First-principles data

a-InGaZnO4 (cooling rate 3 K/ps), O atom (neighbours Ga at 1.85 Å (which has 4 O), Ga at 2.04 Å (5 O), Ga at 2.19 Å (5 O), In at 2.19 Å (7 O)), quenched, defect-free, sample ID 7, 1 eV broadening applied, energy calibrant: measured ZnO peak by r²SCAN with half a core hole (remark: such values missed their lab check; a learned potential made the glass) => photon energy at which the O K-edge absorption cross section first reaches 0.25 Mb 532.59 eV, centroid energy of the O K-edge absorption spectrum between 528 and 548 eV 539.33 eV, E_peak (O K-edge XAS, peak 1 of 3) 534.7 eV, energy of the 2nd of 3 peaks in the O K-edge XANES 541.1 eV, hν at O K-edge XAS peak 3 of 3 544.7 eV
Ti in P63/mmc, free-standing 1.02 nm diameter [10-10] nanowire, 24 atoms per repeat, 300 K, current along the wire by RPBE on rescaled r²SCAN geometries (remark: not checked against measurements) => ballistic conductance Gb 4.06 G₀, ballistic electrical conductance divided by cross-section area 0.377 ×10¹⁵ S/m², ballistic conductance per unit area normalised by its bulk value 0.627, σ/σ_bulk in the constant relaxation time approximation with τ = τ_bulk 0.282, fraction of the ballistic conductance carried by the more conductive spin channel 50 %
cubic strontium titanate, silver at an interstitial site (Ag(i)), Δμi = 0 for all elements, relative to the elemental phases by HSE06 (remark: a lower state may be missing; not checked against measurements) => E_form (EF at midgap) 4.87 eV, most stable charge state with the Fermi level at midgap 1 e, defect formation energy of the +3 charge state for EF at the valence band edge 0.30 eV, defect formation energy of the +2 charge state for EF at the valence band edge 1.57 eV, defect formation energy of the +1 charge state for EF at the valence band edge 3.20 eV
HfSiO4 in I41/amd, vanadium (V, which isn't a vacancy) on Si's site by DD-RSH-CAM (remark: less sure for a partly filled d or f shell; a charge may not be stable; the carriers may be the host's own; this method missed its lab check) => (-2/-3) level relative to the valence band maximum 8.64 eV, (-2/-3) level's depth below the conduction band minimum 0.26 eV
MgZnSe2 in P-4m2, indium-on-zinc substitution (In(Zn)), ordered alloy by DD-RSH-CAM (remark: a lower state may be missing; a charge may not be stable; this method missed its lab check on levels) => emission FWHM at 300 K for hole capture in charge state 0 0.41 eV
H_Ta in TaSi2(10-12) (Si-terminated, site depth 1.2 Å), H in a side position in the vacancy, including vacancy formation by r²SCAN+rVV10 on rescaled rev-vdW-DF2 geometries (remark: the same calculation in rev-vdW-DF2 missed its lab check on pure metals; metastable, as the impurity lies lower away from the site) => defect formation energy of substitutional H at Ta site, referenced to gaseous ½ H2 and elemental solid Ta 2.81 eV, ΔE_seg (this site minus the equivalent site at 4.2 Å depth) -1.47 eV
cadmium-doped wurtzite ZnS (41.7% of cation sites), fully relaxed, single Zn28Cd20S48 SQS, single domain by HSE06 (remark: not checked against measurements) => d33 3.8 pm/V, d31 -2.2 pm/V, d15 -5.8 pm/V, d33,f (clamped film, along c) 2.26 pm/V
pyridine adsorbed on fluorinated α-Al2O3(1-102), with 8.2 terminal F and 8.2 bridging F per nm², molecular adsorption, coverage 0.82 nm⁻² by HSE06-D3//r²SCAN+rVV10 (remark: not checked against measurements; the surface is metastable, as it has a lower form; a bond of the surface opens) => adsorption energy (negative if bound) -2.53 eV
tetragonal P42/nmc HfO2 with K substituting 6.25% of the cation sites and charge-compensating vacancies on 4.69% of the O sites, fully relaxed, single Hf30K2O61 SQS by LDA (remark: not checked against measurements; the tetragonal cell is distorted, and is tetragonal only on average; the cell is held, and may deform if free) => ε∞ (mean) 4.98
tetragonal P42/nmc HfO2 with Sc substituting 6.25% of the cation sites and charge-compensating vacancies on 1.56% of the O sites, lattice-matched to the polar phase's (001) plane under 0% biaxial strain, own minimum-energy orientation, cation disorder from a single Hf30Sc2O63 SQS by r2SCAN (remark: the same calculation in r2SCAN+rVV10 missed its lab check; the tetragonal cell is distorted, and is tetragonal only on average) => energy difference from the polar Pca2_1 film, E − E_film(Pca2_1) 55.8 meV per formula unit
BiSbTe3 in P2/m, interstitial H, an ordered alloy by r²SCAN+rVV10 with HSE06 band edges (remark: a charge may not be stable; a lower state may be missing; a further charge may be stable; this method missed its lab check) => highest thermodynamically stable charge state 1 e, lowest thermodynamically stable charge state -1 e
Zn-for-W substitution in amorphous Ru46W28N26, averaged over the different sites by r2SCAN (remark: a learned potential made the glass) => electrons lost by Zn according to Bader charge analysis 0.62 e, volume of the Bader basin of Zn 11.2 Å³, magnetic moment of Zn 0 μB, nearest-neighbor distance of Zn 2.09 Å
fluorinated anatase TiO2(101), with 10.3 F per nm², reaction Ti(NMe2)* + 3 F* → Ti vacancy + TiF3(NMe2)(g) at a top Ti atom (originally bonded to 4 O and 2 F), 1.16 nm² cell by r²SCAN+rVV10 (remark: not checked against measurements) => desorption energy of the etching product 4.05 eV
OH-terminated α-cristobalite SiO2(101) bearing 4.9 single Si–OH groups per square nanometer, surface O atom (bonded to H and Si, and to Sr of the adsorbate; 0.4 Å below the adsorbate-free surface's top heavy atom) beside intact adsorbed Sr(C5Me5)2, adsorbate coverage of 0.61 per nm² by HSE06 ΔSCF on r²SCAN+rVV10 geometries (remark: its lab check passed, but had no case like this; at best metastable, as a reacted form is lower) => O 1s core ionization energy (relative to the vacuum level of the surface with no adsorbate, calibrated using one experimental peak) 537.22 eV, EB(O 1s) − EB(substrate O 1s) -0.73 eV
interstitial hydrogen near the interface of a HfO2 layer on In-terminated InAs(001), 1.8 Å into the InAs from interface 1, the upper cation-terminated (001) face of InAs against HfO2, bonded to 1 O at charge +1, bonded to 1 In at charge -1 by TASK (remark: one site in one model; shallow levels aren't counted; its depth differs with its charge) => stable charge state q for EF anywhere in the InAs band gap 1 e
gas-phase ligand exchange Al(CH3CH(CH3)O)(CH3)2 + Ga(CH3)3 → Al(CH3)3 + Ga(CH3CH(CH3)O)(CH3)2 by collision-limit rate theory on CCSD(T)//ωB97X-D3(BJ) (remark: not checked against measurements; no saddle was found, and the real rate may be far lower) => log10 rate constant (upper bound, cm3 molecule-1 s-1, 100 °C, high-P limit) -17.9, log10 rate constant (upper bound, cm3 molecule-1 s-1, 200 °C, high-P limit) -16.1, log10 rate constant (upper bound, cm3 molecule-1 s-1, 300 °C, high-P limit) -15.0, log10 rate constant (upper bound, cm3 molecule-1 s-1, 400 °C, high-P limit) -14.1